{"formula": "tungsten sulfoselenide (WSeS)", "sg": "C2/m", "case": "ultrathin sheet, 2 layers", "xc": "SevenNet-0+D3(BJ) (machine-learned potential)", "cleavage energy [J/m²]": 0.5}
{"formula": "SnSSe", "sg": "Pm", "case": "ultrathin sheet, 1 layer", "xc": "r²SCAN+D3(BJ)", "cleavage energy [J/m²]": 0.3}
{"formula": "Hf₂TiS₆", "sg": "C2/m", "case": "ultrathin sheet, 2 layers", "xc": "PBE+D3(BJ)", "cleavage energy [J/m²]": 0.5}
{"formula": "Sb2Se3", "sg": "Pnma", "case": "sheet, 1 layer", "xc": "PBE+D3(BJ)", "cleavage energy [J/m²]": 0.5}
{"formula": "ordered GaTe₀.₅Se₀.₅", "sg": "P3̄m1", "case": "ultrathin sheet, 3 layers", "xc": "r²SCAN+D3(BJ)", "cleavage energy [J/m²]": 0.3}
{"formula": "GeBi2S2Te2", "sg": "R3m", "case": "sheet, 2 layers", "xc": "rev-vdW-DF2", "cleavage energy [J/m²]": 0.3}
{"formula": "WSeTe", "sg": "P6₃mc", "case": "ultrathin sheet, 3 layers", "xc": "rVV10", "cleavage energy [J/m²]": 0.5}
{"formula": "CdTeMoO₆", "sg": "P4̄2₁m", "case": "ultrathin sheet, 2 layers", "xc": "PET-OMAD-S+D3(BJ) (machine-learned potential)", "cleavage energy [J/m²]": 0.7}
{"formula": "PbTiCl₃I₃", "sg": "P3", "case": "ultrathin sheet, 1 layer", "xc": "PBE+D3(BJ)", "cleavage energy [J/m²]": 0.2}
{"formula": "SnGeSb4Se8", "sg": "Cm", "case": "sheet, 2 layers", "xc": "PBE+D3(BJ)", "cleavage energy [J/m²]": 0.4}
{"formula": "ZnGeBr₆", "sg": "R3", "case": "ultrathin sheet, 2 layers", "xc": "PET-MAD-S 1.6+D3(BJ) (machine-learned potential)", "cleavage energy [J/m²]": 0.2}
{"formula": "PbBr2", "sg": "R-3m", "case": "sheet, 5 layers", "xc": "rVV10", "cleavage energy [J/m²]": 0.2}
{"formula": "BiSb₃Te₆", "sg": "Cm", "case": "ultrathin sheet, 2 layers", "xc": "PBE+D3(BJ)", "cleavage energy [J/m²]": 0.5}
{"formula": "BiSbTe₃", "sg": "P2₁/m", "case": "ultrathin sheet, 2 layers", "xc": "PET-OMat-S+D3(BJ) (machine-learned potential)", "cleavage energy [J/m²]": 0.4}
{"formula": "2H-tantalum disulfide", "case": "ultrathin sheet, 2 layers", "xc": "PBE+D3(BJ)", "cleavage energy [J/m²]": 0.5}
{"formula": "LuTlAsCl", "sg": "R3m", "case": "ultrathin sheet, 4 layers", "xc": "SevenNet-0+D3(BJ) (machine-learned potential)", "cleavage energy [J/m²]": 0.3}
{"formula": "ordered InTe₀.₅Se₀.₅", "sg": "R3m", "case": "ultrathin sheet, 2 layers", "xc": "r²SCAN+D3(BJ)", "cleavage energy [J/m²]": 0.3}
{"formula": "HfZr₂Se₆", "sg": "C2/m", "case": "ultrathin sheet, 1 layer", "xc": "PBE+D3(BJ)", "cleavage energy [J/m²]": 0.4}
{"formula": "InSbSeTe2", "sg": "R3m", "case": "sheet, 2 layers", "xc": "PET-MAD-S 1.6+D3(BJ) (machine-learned potential)", "cleavage energy [J/m²]": 0.4}
{"formula": "ordered PtSe₁.₅Te₀.₅", "sg": "P3m1", "case": "ultrathin sheet, 1 layer", "xc": "PBE+D3(BJ)", "cleavage energy [J/m²]": 0.8}
{"formula": "Hg₂GeO₄", "sg": "Fddd", "case": "ultrathin sheet, 2 layers", "xc": "PET-OMAD-S+D3(BJ) (machine-learned potential)", "cleavage energy [J/m²]": 0.9}
{"formula": "4H-CdI2", "sg": "P63mc", "case": "sheet, 2 layers", "xc": "r²SCAN+D3(BJ)", "cleavage energy [J/m²]": 0.2}
{"formula": "PtSeTe", "sg": "P3m1", "case": "ultrathin sheet, 3 layers", "xc": "PBE+D3(BJ)", "cleavage energy [J/m²]": 0.9}
{"formula": "WMoS4", "sg": "Cm", "case": "sheet, 1 layer", "xc": "PET-OMat-S+D3(BJ) (machine-learned potential)", "cleavage energy [J/m²]": 0.5}